Crystal & Space group & System & Theory & Mean outward shift of the defect site's first shell of neighbours [Å] & Largest shift of a host atom [Å] \\
\hline
beta-Ge3N4 & P63/m, #176 & neutral vacancy on the nitrogen sublattice (site 2 of 2), 28 atoms per supercell & DFT (PBE) & -0.095 & 0.117 \\
AlNaTe2 & Amm2, #38 & neutral aluminum-on-sodium antisite, 36 atoms per supercell & PBE+D3(BJ) & -0.059 & 0.115 \\
MoWSTe3 & P3m1, #156 & neutral vacancy on the sulfur sublattice, 24 atoms per supercell & rev-vdW-DF2 & -0.036 & 0.037 \\
Li4NI & R-3m, #166 & neutral vacancy on the lithium sublattice (6-fold site), 24 atoms per supercell & DFT (PBE) & -0.258 & 0.646 \\
NbW2Mo2C5 & P3m1 & neutral W vacancy (site 2 of 2), 40-atom cell & DFT (r2SCAN) & 0.106 & 0.136 \\
KAgBr2 & P-3m1 & neutral Ag vacancy, 36-atom cell & DFT (PBEsol) & 0.165 & 0.253 \\
ZrBaO3 & Cmmm, #65 & neutral vacancy on the barium sublattice, +0.8% biaxial strain in the (110) plane, 30-atom supercell & DFT (PBE) & 0.103 & 0.123 \\
Al2Ru & P4/mmm, #123 & neutral vacancy on the aluminum sublattice, 24 atoms per supercell & DFT (PBEsol) & -0.050 & 0.126 \\
sulvanite-type TaCu3Se4 & - & neutral vacancy on the copper sublattice, 32 atoms per supercell & DFT (r2SCAN) & 0.018 & 0.047 \\
Ga3AsSb2 & I-4m2 & neutral Ga vacancy (next to 4 Sb), 30-atom cell & DFT (r2SCAN) & -0.349 & 0.362 \\
Cu8O3S & P-42m & neutral Cu vacancy (next to 2 O), 24-atom cell & DFT (PBEsol) & -0.181 & 0.340 \\
MoS3 & Imma & neutral Mo-on-S antisite (2-fold site), 32-atom cell & DFT (PBEsol) & 0.006 & 0.817 \\
ZnO & P42/mnm, #136 & neutral vacancy on the zinc sublattice, 32 atoms per supercell & DFT (LDA) & 0.213 & 0.301 \\
Ti3Co3GeSi2 & P31m & neutral Ge-on-Si antisite, 27-atom cell & DFT (r2SCAN) & 0.036 & 0.055 \\
Ga4N2PAs & P3m1, #156 & neutral gallium-on-phosphorus antisite, 32 atoms per supercell & DFT (PBE) & 0.064 & 0.200 \\
AlIn2P3 & P3m1, #156 & neutral vacancy on the phosphorus sublattice (next to 3 Al and 1 In), 24 atoms per supercell & DFT (PBE) & -0.088 & 0.744 \\
wurtzite AlN & - & neutral nitrogen-on-aluminum antisite, 36 atoms per supercell & DFT (LDA) & 0.024 & 0.209 \\
WNb3Si8 & Immm, #71 & neutral vacancy on the niobium sublattice (site 1 of 2), 36 atoms per supercell & DFT (PBE) & -0.067 & 0.127 \\
Zn4TeSe3 & R3m & neutral Zn-on-Se antisite (site 3 of 3), 32-atom cell & DFT (PBEsol) & 0.043 & 0.070 \\
NiRbCl3 & P63/mmc, #194 & neutral vacancy on the rubidium sublattice, 30 atoms per supercell & DFT (PBE) & 0.045 & 0.082 \\
WMo3S8 & Pmm2 & neutral S-on-Mo antisite (site 2 of 3), 24-atom cell & PBE+D3(BJ) & 0.018 & 0.054 \\
Sc2YN3 & P-3m1, #164 & neutral vacancy on the scandium sublattice (site 2 of 3), 36 atoms per supercell & DFT (PBE) & 0.169 & 0.171 \\
Ge6SeTe5 & Cm, #8 & neutral vacancy on the tellurium sublattice (site 1 of 5), 36 atoms per supercell & DFT (r2SCAN) & -0.105 & 0.710 \\
Ge7C & P3m1, #156 & neutral vacancy on the carbon sublattice, 32 atoms per supercell & DFT (r2SCAN) & -0.180 & 1.332 \\